Simulation summary

DFT (r2SCAN) gives an excess Ru atom in non-crystalline Y2O3 (q = +3, average of the lowest-energy sites of the cells) (remark: this method missed its lab check; a learned potential made the glass) a first-neighbour distance of the Ru atom of 1.88 angstrom.